DFT results

Crystal	System	Theory	Remark	Result
the reactant complex of the gas-phase ligand exchange Ni(Me-amd)2 + AlH3 → NiH(Me-amd) + AlH2(Me-amd)	singlet; Me-amd: N,N'-dimethylacetamidinate	ωB97X-D3(BJ)	spin-contaminated	r_Ni–N (bond cleaved in the reaction) 1.94 Å; Ni-N MBO (bond broken on reaction) 0.96; r_Al–H (bond cleaved in the reaction) 1.62 Å; Al-H MBO (bond broken on reaction) 0.88; Ni–H distance (bond formed in the reaction) 2.42 Å; Ni-H Mayer bond order (bond formed by the reaction) 0.06
reactant complex of the gas-phase abstraction Ni(acac)2 + NH2 → Ni(CH3C(O)CHC(CH2)O)(acac) + NH3	quartet; acac: acetylacetonate	ωB97X-D3(BJ)	-	bond length d_Ni–N of the additional bond between the two reacting species 1.91 Å; Mayer bond index of the additional Ni–N bond joining the two reactants 0.70; total Hirshfeld charge of the reactant 1 fragment -0.18 e; net unpaired spin population on the atoms from the first reactant 2.12